## ordered SnSe1.5Te0.5 [Pm], Se_{Te}^×, 24-site supercell
HSE06+D3(BJ) results
calculated maximum gap around the Fermi energy: 0.710 eV
calculated ε(lowest unoccupied) − ε(highest occupied): 0.710 eV

## LaZr7Si4 [Imma], two widely spaced dopants
hybrid DFT (HSE06) results
remark: doubtful: it includes the strain energy of another functional's geometry
pair association energy (negative favors association): -0.058 eV

## RuInI6 [C2], sheet, 1 layer
PBEsol+DMFT results
largest local d moment surviving at long times in the paramagnet: 0.909 μB
largest equal-time local magnetic moment of any d shell: 1.526 μB

## BeHg2PbS4 [P-42m]
DFT (r2SCAN) results
median optical excitation energy: 4.579 eV

## Pb4SSeTe2 [C2/m]
DFT-PBEsol results
Debye temperature from elastic constants: 198.2 K

## Na3TaS4 (sodium tetrathiotantalate) [I-42m], vanadium on the Ta site, 1 out of 5
hybrid DFT (HSE06) results
unit cell dimension a: 6.179 Å
lattice constant c: 11.79 Å
average bond length at the dopant site (4 nearest neighbors): 2.140 Å
relative variation of the volume per atom: -1.095 %

## FrHPo [Amm2]
HISS results
calculated band-gap energy: 0.00 eV

## ScZr2Ni2 [P4/mbm], (100) surface, 7.3 Å film
hybrid DFT (HSE06) results
work function φ: 3.80 eV

## PtAuAg2 [R-3m], (11-20) face, t_film = 5.6 Å
optB88-vdW results
work function φ: 4.52 eV

## stannite Cu2ZnSiTe4 [I-42m], V substituting for Zn, 1 in 5
r²SCAN+D3(BJ)-ATM results
substitution energy: 0.96 eV

## Ba3Hf2ZrO9 [P-3m1], V_{Ba}^× (site 2 of 2), 45-site supercell
r²SCAN+D3(BJ)-ATM results
net spin magnetisation per cell: 2 μB
largest single-site spin moment (m_max): 0.113 μB

## Sr2PtPd3Ga4 [P-4m2], Pt_{Ga}^× (site 1 of 3), 30-site supercell
DFT (r2SCAN) results
average outward breathing displacement of the defect's nearest neighbours: 0.129 Å
maximum host-atom displacement Δr_max: 0.182 Å

## VCu3 [I4/mmm]
DFT (r2SCAN) results
V/N: 11.9 A^3/atom

## RaCrS2 [P4/nmm], (001) face, t_film = 9.1 Å
DFT-PBEsol results
electronic density of states near the Fermi level (within about 0.2 eV): 0.146 states/eV per atom
near-E_F spin polarization: 63.79 %
largest single-site spin moment (m_max): 3.233 μB

## Pb2RuBiO6 [P21/c], (001) face, t_film = 4.2 Å
hybrid DFT (HSE06) results
remark: not the ground state
ionization energy: 4.72 eV

## CaNiGa2 [Cmcm], (110) surface, 11.2 Å film
vdW-DF results
calculated band-gap energy: 0.00 eV

## BaIrP [P213], V_{Ir}^×, 48-site supercell
DFT (r2SCAN) results
average outward breathing displacement of the defect's nearest neighbours: 0.199 Å
maximum host-atom displacement Δr_max: 0.206 Å

## TaVFe [Imma]
PBEsol+SOC results
electronic density of states near the Fermi level (within about 0.4 eV): 1.185 states/eV per atom

## Ta2NbWC2 [P3m1], (11-20) surface, 9.3 Å film
hybrid DFT (HSE06) results
work function φ: 3.58 eV

## ordered In0.2Ga0.6Al0.2Sb [Cm], (010) face, t_film = 6.6 Å
DFT-PBEsol results
electron affinity: 4.67 eV

## ordered In0.25Al0.75Sb0.75As0.25 [P1]
hybrid DFT (HSE06) results
average distance from As to its 4 nearest neighbors: 2.564 Å

## ordered Ga0.8Al0.2P0.6As0.4 [R3m]
DFT (LDA) results
CBM effective mass: 0.08 m₀

## BaPt4Al6 [P-6m2], Al_{Pt}^× (9-fold site), 33 atoms per supercell, pure elements as reference
DFT-PBEsol results
ΔE_f: 2.90 eV

## Zr2PtNi2 [P4/mbm]
DFT (r2SCAN) results
electronic density of states near the Fermi level (within about 0.4 eV): 0.639 states/eV per atom